| Formula | Symmetry | Case | Functional | Remark | Result |
|---|---|---|---|---|---|
| GaBAsSb | Pmm2, #25 | +3% uniaxial strain along [100] | RPBE | doubtful | average DOS within approximately ±0.2 eV of the Fermi level 0.047 states/eV per atom |
| InB3N3P | P3m1 | - | r²SCAN+D3(BJ) | - | average DOS within approximately ±0.2 eV of the Fermi level 0.272 states/eV per atom |
| C15 CaAl2 | Fd-3m, #227 | - | SCAN | - | average DOS within approximately ±0.2 eV of the Fermi level 0.425 states/eV per atom |
| alpha-Ti | - | - | r2SCAN meta-GGA | - | average DOS within approximately ±0.2 eV of the Fermi level 0.837 states/eV per atom; Fermi velocity averaged over the Fermi surface 3.338 10⁵ m/s |
| Fe4Co3Pd | P4/mmm, #123 | - | AM05 | - | average DOS within approximately ±0.2 eV of the Fermi level 0.692 states/eV per atom; spin polarization around the Fermi energy -58.13 %; maximum local spin moment 2.803 μB |
| SnGe7Si2 | R3m, #160 | +2.25% biaxial strain in the (0001) plane | vdW-DF | doubtful | average DOS within approximately ±0.2 eV of the Fermi level 0.032 states/eV per atom |
| YCoGa5 | P4/mmm, #123 | - | DFT (PBE) | - | average DOS within approximately ±0.2 eV of the Fermi level 0.297 states/eV per atom |
| ZrNbO4 | P-4m2, #115 | -0.75% biaxial strain in the (001) plane | r2SCAN meta-GGA | doubtful: the average over energy may be far from the value at the Fermi level itself, and can even change the other way | average DOS within approximately ±0.2 eV of the Fermi level 0.649 states/eV per atom |
| Pd3Sn | P-6m2, #187 | +2.4% biaxial strain in the (0001) plane | DFT (PBEsol) | - | average DOS within approximately ±0.2 eV of the Fermi level 0.698 states/eV per atom; Fermi velocity averaged over the Fermi surface 3.867 10⁵ m/s |
| In2Ag3Bi2 | C2/m, #12 | - | DFT (PBEsol) | - | average DOS within approximately ±0.2 eV of the Fermi level 0.401 states/eV per atom |
| WGeSi | I4mm, #107 | - | revTPSS | - | average DOS within approximately ±0.2 eV of the Fermi level 0.144 states/eV per atom |
| IrNiCuAl | P4mm | - | DFT (PBE) | - | average DOS within approximately ±0.2 eV of the Fermi level 0.662 states/eV per atom; Fermi velocity averaged over the Fermi surface 3.186 10⁵ m/s |
| Nb2WCN2 | P3m1 | +1.6% uniaxial strain along [0001], other dimensions held | DFT (PBE) | - | average DOS within approximately ±0.2 eV of the Fermi level 0.163 states/eV per atom; ΔE vs. the undeformed cell 6.250 meV per atom; tension-positive uniaxial stress 11.85 GPa |
| HgRuAs2 | R3m, #160 | on the lattice of PbRuAs2 | r²SCAN+rVV10 | - | average DOS within approximately ±0.2 eV of the Fermi level 0.822 states/eV per atom; Fermi velocity averaged over the Fermi surface 3.560 10⁵ m/s |
| CoPtSi2 | P2_1, #4 | +2.25% biaxial strain in the (010) plane, other dimensions held | DFT (PBE) | - | average DOS within approximately ±0.2 eV of the Fermi level 0.420 states/eV per atom; ΔE vs. the undeformed cell 13.90 meV per atom; half-trace of the in-plane stress tensor (compression negative) 7.160 GPa |
| ReTe2 | - | sheet | DFT (PBEsol) | - | average DOS within approximately ±0.2 eV of the Fermi level 0.781 states/eV per atom |